DFT results

## a free-standing (101) film of 6 cation layers cut from rutile (P42/mnm) TiO2, in-plane lattice relaxed, with areas as cut, bare
LDA on r2SCAN+rVV10 geometries results
remark: not checked against measurements; these methods wrongly put other TiO2 phases below rutile
excess energy over the rutile-type (P42/mnm) bulk crystal: 353.3 meV per cation